Simulation summary

We ran r2SCAN on Fe substituting for Cd in CdP2 (Pna21) (1 in 8) and found that its substitution energy is 0.92 eV.

When a substitutional Ni impurity at the Al site (11-fold site) in Al5PdZr (P4/mmm) (1 of 20 replaced) is calculated with PBEsol, the substitution energy is -0.52 eV.